DFT results

| compound | symmetry | functional | remark | magnetic moment [μB per atom] |
|---|---|---|---|---|
| K<sub>2</sub>ThCl<sub>6</sub> | C2/c | r2SCAN+rVV10 | - | 0.00 |
| rutile-type ZrO<sub>2</sub> | P4<sub>2</sub>/mnm | DFT-r2SCAN | - | 0.00 |
| Pd<sub>2</sub>AgCd | I4/mmm | DFT-r2SCAN | - | 0.00 |
| BaMgZn<sub>12</sub> | Fm-3c | DFT-r2SCAN | - | 0.00 |
| FeCoNi<sub>2</sub> | Pmmn | DFT-r2SCAN | - | 1.45 |
| CaSnTe<sub>2</sub> | R-3m | DFT-r2SCAN | - | 0.00 |
| AcBr3 | R-3c | DFT-r2SCAN | - | 0.00 |
| Cs<sub>2</sub>Ba<sub>2</sub>Mg<sub>7</sub>Ga<sub>4</sub>F<sub>24</sub> | Fd-3m | DFT-r2SCAN | - | 0.00 |
| TbPrTe2 | R-3m | r2SCAN+rVV10 | 4f moments left out | 0.00 |
| Cu<sub>2</sub>In<sub>2</sub>Mo<sub>9</sub>Se<sub>11</sub> | C2/c | DFT-HSE06 | - | 0.00 |
| LiLa3Y3Al3Se14 | P1 | r2SCAN+rVV10 | - | 0.00 |
| AlS | C2/m | DFT-r2SCAN | - | 0.00 |
| α-Ga<sub>2</sub>O<sub>3</sub> | - | r2SCAN+U | - | 0.00 |
| HfTa<sub>4</sub>MoAs<sub>6</sub> | P-6m2 | DFT-r2SCAN | the magnetic order is undecided | 0.02 |
| TiGe3O8 | Pmmm | DFT-HSE06 | - | 0.00 |
| Mg2ScS3 | P63/mmc | r2SCAN+rVV10 | - | 0.00 |